DFT results

MgLaNi2Ga2 (P-3m1) | vdW-DF-C09 | cell volume per atom: 17.7 Å³ per atom
RhCo6Pt (P-6m2, hexagonal) | r2SCAN | cell volume per atom: 11.8 Å³ per atom